First-principles data

| Compound | Symmetry | Method | Computed energy gap [eV] |
|---|---|---|---|
| MgGa | #65 | r2SCAN-L | 0.00 |
| NaLi$_2$V$_3$O$_6$ | #8 | r2SCAN | 0.95 |
| TiNb$_2$Si$_2$C$_5$ | #160 | HSE06 | 0.00 |
| Zn$_2$HgSeTe$_2$ | #8 | HSE12s | 1.20 |